Simulation summary

Al(CH3)2(ads) → Al(CH3)(ads) + CH3(ads) on Ni2Al3(10-11) with Al termination by harmonic transition-state theory on optB88-vdW//rev-vdW-DF2 (remark: the same calculation in rev-vdW-DF2 missed its lab check on barriers) → log10 of the forward rate coefficient in s⁻¹ at 200 °C 12.9, log10 of the forward rate coefficient in s⁻¹ at 300 °C 12.9, log10 of the forward rate coefficient in s⁻¹ at 400 °C 12.9, log10 k_b (s⁻¹ per site, unit coverages) at 300 °C 6.0
*CH3CH2OH → *CH2CH2OH + *H on CO*-precovered Mo(110), 10.7 CO* nm⁻², simulation cell of 1.12 nm² in the surface plane by harmonic transition-state theory on rev-vdW-DF2 (remark: this method missed its lab check on clean surfaces' barriers; the barrier may be too high, as the path starts above the reactants' lowest state) → log10 of the forward rate coefficient in s⁻¹ at 200 °C 1.7, log10 of the forward rate coefficient in s⁻¹ at 300 °C 3.5, log10 of the forward rate coefficient in s⁻¹ at 400 °C 4.8, log10 k_b (s⁻¹ per site, unit coverages) at 300 °C 4.9, log10 of the unblocked reaction probability per gas-surface encounter at 300 °C (no blocking by the layer) -10.8
the reaction HfF4* + H* → HfF3* + HF* on Si-terminated HfSi(210) (axes b < c < a) by harmonic transition-state theory on r2SCAN+rVV10//rev-vdW-DF2 (remark: the same calculation in rev-vdW-DF2 missed its lab check on barriers) → log10 of the forward rate constant in s⁻¹ at 200 °C, per site at unit coverages -11.2, log10 of the forward rate constant in s⁻¹ at 300 °C, per site at unit coverages -6.6, log10 of the forward rate constant in s⁻¹ at 400 °C, per site at unit coverages -3.5, log10 k_b (s⁻¹ per site, unit coverages) at 300 °C 9.3
the reaction Ta(CH3)3Cl2* → Ta(CH3)2Cl2* + CH3* on Al-terminated Al3Ta(110) precovered with 17.9 Ta per nm², 1.4 nm² cell by harmonic transition-state theory on rev-vdW-DF2 (remark: this method missed its lab check on clean surfaces' barriers; it may split as it lands; may be too fast, as any rise to the separated fragments isn't counted; DFT didn't follow the whole path; further bonds break past the saddle) → log10 of the forward rate coefficient in s⁻¹ at 200 °C 9.0, log10 of the forward rate coefficient in s⁻¹ at 300 °C 9.6, log10 of the forward rate coefficient in s⁻¹ at 400 °C 10.1
reaction AlH(N(CH3)2)2* → AlH(N(CH3)2)* + N(CH3)2* on Al/Cu-terminated θ-CuAl2(101) by harmonic transition-state theory on optB88-vdW//rev-vdW-DF2 (remark: the same calculation in rev-vdW-DF2 missed its lab check on barriers) → log10 of the forward rate coefficient in s⁻¹ at 200 °C 8.1, log10 of the forward rate coefficient in s⁻¹ at 300 °C 9.1, log10 of the forward rate coefficient in s⁻¹ at 400 °C 9.9, log10 k_b (s⁻¹ per site, unit coverages) at 300 °C 10.1, log10 of the reactive uptake coefficient per gas-surface collision at T = 300 °C 0.0
the reaction Si(CH3)2(OC(CF3)(CHC(CF3)(O)))* → hfac* + Si(CH3)2* on Cu(111), hfac: hexafluoroacetylacetonate by harmonic transition-state theory on r2SCAN+rVV10//rev-vdW-DF2 (remark: the same calculation in rev-vdW-DF2 missed its lab check on barriers) → log10 of the forward rate coefficient in s⁻¹ at 200 °C 5.4, log10 of the forward rate coefficient in s⁻¹ at 300 °C 7.0, log10 of the forward rate coefficient in s⁻¹ at 400 °C 8.2, log10 k_b (s⁻¹ per site, unit coverages) at 300 °C 11.6
reaction Zr(CH3)Cp2Cl* + H* → ZrCp2Cl* + CH4* on Al-terminated D023-ZrAl3(110) by harmonic transition-state theory on rev-vdW-DF2 (remark: this method missed its lab check on barriers; a lower minimum lies just before the saddle) → log10 of the forward rate constant in s⁻¹ at 200 °C, per site at unit coverages 4.9, log10 of the forward rate constant in s⁻¹ at 300 °C, per site at unit coverages 6.2, log10 of the forward rate constant in s⁻¹ at 400 °C, per site at unit coverages 7.0
surface reaction CHNH2_ads → CNH2_ads + H_ads on RuAl(110), Al/Ru termination by harmonic transition-state theory on optB88-vdW//rev-vdW-DF2 (remark: the same calculation in rev-vdW-DF2 missed its lab check on barriers) → log10 of the forward rate coefficient in s⁻¹ at 200 °C 9.7, log10 of the forward rate coefficient in s⁻¹ at 300 °C 10.3, log10 of the forward rate coefficient in s⁻¹ at 400 °C 10.8, log10 k_b (s⁻¹ per site, unit coverages) at 300 °C 2.5
elementary reaction Rh(acac)3(ads) → Rh(CH3C(O)CHC(CH2)O)(acac)2(ads) + H(ads) on the Rh(100) surface, acac: acetylacetonate by harmonic transition-state theory on RPBE//rev-vdW-DF2 (remark: the reactant is unbound in this method, so this means little) → log10 of the forward rate coefficient in s⁻¹ at 200 °C 9.0, log10 of the forward rate coefficient in s⁻¹ at 300 °C 9.7, log10 of the forward rate coefficient in s⁻¹ at 400 °C 10.2
loss of one Cl from SiCl3OC(CH3)(CHC(CH3)(O))* to form SiCl2OC(CH3)(CHC(CH3)(O))* and Cl* on mixed Co/Si-terminated CoSi2(110) by harmonic transition-state theory on optB88-vdW//rev-vdW-DF2 (remark: the same calculation in rev-vdW-DF2 missed its lab check on barriers; a lower, chelated state may have been missed; DFT didn't follow the whole path) → log10 of the forward rate coefficient in s⁻¹ at 200 °C 6.6, log10 of the forward rate coefficient in s⁻¹ at 300 °C 7.6, log10 of the forward rate coefficient in s⁻¹ at 400 °C 8.3
elementary step Ir(1,3-cyclohexadiene)* → Ir* + 1,3-cyclohexadiene* over Ir(100), chd: 1,3-cyclohexadiene by harmonic transition-state theory on optB88-vdW//rev-vdW-DF2 (remark: the same calculation in rev-vdW-DF2 missed its lab check on barriers; the barrier may be too low, as DFT didn't follow the whole path; the saddle is mainly another motion than the bond's breaking) → log10 of the forward rate coefficient in s⁻¹ at 200 °C 1.7, log10 of the forward rate coefficient in s⁻¹ at 300 °C 3.5, log10 of the forward rate coefficient in s⁻¹ at 400 °C 4.8, log10 k_b (s⁻¹ per site, unit coverages) at 300 °C 3.5
bond-breaking step HCHO* → HCO* + H* on oxygen-precovered ruthenium (0001), 11.8 O nm⁻², simulation cell of 1.02 nm² in the surface plane by harmonic transition-state theory on optB88-vdW//rev-vdW-DF2 (remark: the same calculation in rev-vdW-DF2 missed its lab check on clean surfaces' barriers; the barrier may be too high, as the path starts above the reactants' lowest state) → log10 of the forward rate coefficient in s⁻¹ at 200 °C 7.3, log10 of the forward rate coefficient in s⁻¹ at 300 °C 8.4, log10 of the forward rate coefficient in s⁻¹ at 400 °C 9.2, log10 k_b (s⁻¹ per site, unit coverages) at 300 °C 7.5
reaction AlH(Me-amd)* → Al(Me-amd)* + H* on Al/Cu-terminated η2-CuAl(001) (axes b < c < a), Me-amd: N,N'-dimethylacetamidinate by harmonic transition-state theory on RPBE//rev-vdW-DF2 (remark: the barrier may be too low, as DFT didn't follow the whole path) → log10 of the forward rate coefficient in s⁻¹ at 200 °C 3.2, log10 of the forward rate coefficient in s⁻¹ at 300 °C 5.3, log10 of the forward rate coefficient in s⁻¹ at 400 °C 6.7, log10 k_b (s⁻¹ per site, unit coverages) at 300 °C 11.7
the reaction tmm* → CH2CCH2* + CH2* on Al-terminated NiAl(100), tmm: trimethylenemethane by harmonic transition-state theory on rev-vdW-DF2 (remark: this method missed its lab check on barriers) → log10 of the forward rate coefficient in s⁻¹ at 200 °C -7.3, log10 of the forward rate coefficient in s⁻¹ at 300 °C -3.7, log10 of the forward rate coefficient in s⁻¹ at 400 °C -1.1, log10 k_b (s⁻¹ per site, unit coverages) at 300 °C -2.9
Mo(PF3)4* → Mo(PF3)3* + PF3* on the Mo/Si-terminated tetragonal MoSi2(110) surface by harmonic transition-state theory on r2SCAN+rVV10//rev-vdW-DF2 (remark: the same calculation in rev-vdW-DF2 missed its lab check on barriers; an earlier saddle may be higher; no saddle was found on the path) → log10 of the forward rate coefficient in s⁻¹ at 200 °C 10.0, log10 of the forward rate coefficient in s⁻¹ at 300 °C 10.7, log10 of the forward rate coefficient in s⁻¹ at 400 °C 11.2
loss of one H atom from adsorbed CH3NCH2 to the Pt(111) surface, leaving CH3NCH* and H* by harmonic transition-state theory on optB88-vdW//rev-vdW-DF2 (remark: the same calculation in rev-vdW-DF2 missed its lab check on barriers) → log10 of the forward rate coefficient in s⁻¹ at 200 °C 8.2, log10 of the forward rate coefficient in s⁻¹ at 300 °C 9.2, log10 of the forward rate coefficient in s⁻¹ at 400 °C 9.9, log10 k_b (s⁻¹ per site, unit coverages) at 300 °C 4.8, log10 of the reactive uptake coefficient per gas-surface collision at T = 300 °C 0.0
the reaction SiCl4* → SiCl3* + Cl* on Si-terminated MnP-type RhSi(011) (axes b < a < c) precovered with 3.8 CH2CHCH2 per nm², 1.58 nm² cell by harmonic transition-state theory on rev-vdW-DF2 (remark: this method missed its lab check on clean surfaces' barriers; the layer rearranges into a lower form than its reference; counts from the reactant's rearranged layer; the top may be too high, as its layer is in a higher form than the reactant's; the barrier may be too low, as DFT didn't follow the whole path; may be too fast, as any rise to the separated fragments isn't counted) → log10 of the forward rate coefficient in s⁻¹ at 200 °C -7.7, log10 of the forward rate coefficient in s⁻¹ at 300 °C -4.0, log10 of the forward rate coefficient in s⁻¹ at 400 °C -1.3
the reaction cyclo[CH2CH2CH2CHCHCH]* → chd* + H* on Si/Ti-terminated Ti5Si3(0001), chd: 1,3-cyclohexadiene by harmonic transition-state theory on optB88-vdW//rev-vdW-DF2 (remark: the same calculation in rev-vdW-DF2 missed its lab check on barriers; the program warned about an electronic state) → log10 of the forward rate coefficient in s⁻¹ at 200 °C 6.5, log10 of the forward rate coefficient in s⁻¹ at 300 °C 7.6, log10 of the forward rate coefficient in s⁻¹ at 400 °C 8.3, log10 k_b (s⁻¹ per site, unit coverages) at 300 °C -1.8
the reaction CH3NH2* → CH3NH* + H* on Si-terminated Mo5Si3(110) by harmonic transition-state theory on optB88-vdW//rev-vdW-DF2 (remark: the same calculation in rev-vdW-DF2 missed its lab check on barriers) → log10 of the forward rate coefficient in s⁻¹ at 200 °C 5.2, log10 of the forward rate coefficient in s⁻¹ at 300 °C 6.4, log10 of the forward rate coefficient in s⁻¹ at 400 °C 7.3, log10 k_b (s⁻¹ per site, unit coverages) at 300 °C -1.8, log10 of the reactive uptake coefficient per gas-surface collision at T = 300 °C -1.3
the reaction CH3CH2CH2CH2* → CH3CH2CH2CH* + H* on Si-terminated TiSi(210) (axes b < c < a) by harmonic transition-state theory on rev-vdW-DF2 (remark: this method missed its lab check on barriers; the barrier may be too low, as DFT didn't follow the whole path) → log10 of the forward rate coefficient in s⁻¹ at 200 °C 6.7, log10 of the forward rate coefficient in s⁻¹ at 300 °C 7.7, log10 of the forward rate coefficient in s⁻¹ at 400 °C 8.5, log10 k_b (s⁻¹ per site, unit coverages) at 300 °C 4.8
the reaction Ta(NH3)I* → Ta(NH2)(HI)* on N-terminated ε-TaN(10-11) by harmonic transition-state theory on r2SCAN+rVV10//rev-vdW-DF2 (remark: the same calculation in rev-vdW-DF2 missed its lab check on barriers; the path's real top is probably higher; only an estimate, as no saddle converged) → log10 of the forward rate coefficient in s⁻¹ at 200 °C -4.7, log10 of the forward rate coefficient in s⁻¹ at 300 °C -1.7, log10 of the forward rate coefficient in s⁻¹ at 400 °C 0.4, log10 of the reverse rate constant in s⁻¹ at 300 °C 9.5
the reaction AlH3(N(CH3)3)* → AlH3* + N(CH3)3* on Al-terminated Al3Ti(110) precovered with 17.1 Al per nm², 1.4 nm² cell by harmonic transition-state theory on rev-vdW-DF2 (remark: this method missed its lab check on clean surfaces' barriers; may be too fast, as any rise to the separated fragments isn't counted) → log10 of the forward rate coefficient in s⁻¹ at 200 °C 5.5, log10 of the forward rate coefficient in s⁻¹ at 300 °C 6.9, log10 of the forward rate coefficient in s⁻¹ at 400 °C 7.9, log10 of the reactive uptake coefficient per gas-surface collision at T = 300 °C -3.2
Cl elimination from adsorbed SiH3Cl to adsorbed SiH3 on Si-terminated TaSi2(10-12) already carrying 9.2 Cl/nm², simulation cell of 1.53 nm² in the surface plane by harmonic transition-state theory on r2SCAN+rVV10//rev-vdW-DF2 (remark: the same calculation in rev-vdW-DF2 missed its lab check on clean surfaces' barriers; the surface itself rearranges; the layer rearranges into a lower form than its reference; the layer has a lower arrangement that the search missed; the barrier may be too high, as the path starts above the reactants' lowest state; counts from the reactant's rearranged layer; the top may be too high, as its layer is in a higher form than the reactant's; may include a further rebuilding of the surface; the layer is metastable) → log10 of the forward rate coefficient in s⁻¹ at 200 °C -21.1, log10 of the forward rate coefficient in s⁻¹ at 300 °C -15.6, log10 of the forward rate coefficient in s⁻¹ at 400 °C -11.7
reaction Si2Cl6* → 2 SiCl3* on Si-terminated C54-TiSi2(111) precovered with 5.1 I per nm², simulation cell of 1.36 nm² in the surface plane by harmonic transition-state theory on r2SCAN+rVV10//rev-vdW-DF2 (remark: the same calculation in rev-vdW-DF2 missed its lab check on clean surfaces' barriers; the surface itself rearranges; the barrier may be too low, as DFT didn't follow the whole path; may be too fast, as any rise to the separated fragments isn't counted) → log10 of the forward rate coefficient in s⁻¹ at 200 °C -14.2, log10 of the forward rate coefficient in s⁻¹ at 300 °C -9.5, log10 of the forward rate coefficient in s⁻¹ at 400 °C -6.1, log10 of the unblocked reaction probability per gas-surface encounter at 300 °C (no blocking by the layer) -22.3